First-principles data

Within DFT-PBEsol, Pb3Ti2SnO9 [Pm] (-2% biaxial strain in the (001) plane) is found to have a unit-cell parameter a of 5.601 Å, a cell parameter along the b axis of 3.880 Å, a lattice parameter c of 9.044 Å, a crystallographic density Dx of 8.614 g/cc, an average nearest-neighbor distance of 2.025 Å and a shortest bond length from Ti to its first coordination sphere of 1.788 Å.
Within DFT-PBE, Co3Ir [Pmm2] (under biaxial strain of +3% in the (001) plane, other dimensions fixed) is found to have a magnetization M of 1.4 μ_B/atom.
A sheet of InSbSe2Te was studied in DFT-PBE (remark: doubtful), where its average in-plane Young's modulus of the sheet equals 5.05 N/m.
Within DFT-PBEsol, TaMo4CN4 [P-6m2] (on the lattice of TaNb4CN4) is found to have an average DOS within approximately ±0.2 eV of the Fermi level of 0.469 states/eV per atom.
Al4Bi2AsSb [P-42m] was studied in DFT-r2SCAN, where its enthalpy of formation equals -0.2 eV atom⁻¹.
H2NiO2 [C2/m] was studied in PBE0, where its magnetization M equals 0.0 μ_B/atom.
ordered AuBr0.5Cl0.5 [I41md] was studied in r2SCAN+D3(BJ)-ATM (remark: without LO-TO splitting), where its maximum zone-center phonon frequency (no LO-TO splitting) equals 303 cm-1.
chalcopyrite MgSiP2 [I-42d] was studied in DFT-PBEsol, where its lowest zone-centre optic mode frequency (negative when imaginary) equals 114.7 cm-1.
RbSrLaTeO6 [F-43m] was studied in DFT-PBE, where its average volume per atom equals 16 Å³ per atom.
ScGa3O6 [Cm] was studied in DFT-PBEsol, where its crystallographic density Dx equals 5.205 g/cc, its average nearest-neighbor distance equals 1.879 Å, its unit-cell parameter a equals 12.54 Å, its cell parameter along the b axis equals 3.109 Å, its lattice parameter c equals 5.885 Å and its β (conventional cell) equals 103.2 °.
YGaAlN3 [Imm2] was studied in GW (G0W0@PBE), where its theoretical lowest direct bandgap equals 2.151 eV.
Within TPSS, MoSb2 [Pnnm] (fixed CrSb2 cell) is found to have an average DOS within approximately ±0.2 eV of the Fermi level of 0.781 states/eV per atom.
Within MACE-MPA-0 (machine-learned potential), TaNb2HfC3 [R3m] is found to have an enthalpy of formation of -0.6 eV atom⁻¹.
ScHF [F-43m] was studied in rSCAN, where its average DOS within approximately ±0.2 eV of the Fermi level equals 0.576 states/eV per atom and its average vF equals 3.004 10⁵ m/s.
Within PBE+rVV10L, fluorite-type SiO2 (remark: doubtful: it includes the strain energy of another functional's geometry) is found to have an enthalpy of formation of -1.6 eV atom⁻¹. Experiment gives SiO2 (amorphous) a formation enthalpy of -903.49 kJ/mol (298.15 K).
Nb8Mn2Cu5 [P42/mnm] was studied in DFT-PBE, where its magnetization M equals 0.0 μ_B/atom.